Calculated properties

r2SCAN on HSE06 geometries predicts that interstitial Fe in beta-Si3N4 (P63/m) (charge 0, spin 1, about S6 symmetry, nucleus: N with 3 Si at 1.73 Å, 4.44 Å from the atom with the most spin, mean of 6 alike) has an e²Qq/h (¹⁴N) of -2.37 MHz and a N↑ − N↓ in the atom's Voronoi cell of -0.001 electrons.
r2SCAN on HSE06 geometries predicts that an oxygen vacancy defect (VO) in disilicon dinitride oxide (Si₂N₂O) (Cmc2₁, no. 36) (charge +1, spin 1/2, about Cs symmetry, nucleus: N with 3 Si at 1.70 to 1.75 Å, 1.7 Å from the atom with the most spin, mean of 2 alike) (remark: this charge is never the stable one) has an e²Qq/h (¹⁴N) of -2.17 MHz and a N↑ − N↓ in the atom's Voronoi cell of 0.052 electrons.